First-principles data

1. oxidative-addition channel of the gas-phase Ir(acac)(CO) + CH3CH2I reaction leading to Ir(C2H5)(acac)I(CO), acac: acetylacetonate: ωB97X-D3(BJ) Hirshfeld charge at the Ir center of the product 0.27 e
2. gas-phase oxidative-addition pathway from IrH(CO)3 + NH3 to IrH2(NH2)(CO)3: ωB97X-D3(BJ) Hirshfeld charge at the Ir center of the product 0.09 e
3. the gas-phase oxidative addition Ir(Me-amd)(CO)2 + NH3 → IrH(Me-amd)(NH2)(CO)2, Me-amd: N,N'-dimethylacetamidinate: ωB97X-D3(BJ) Hirshfeld charge at the Ir center of the product 0.23 e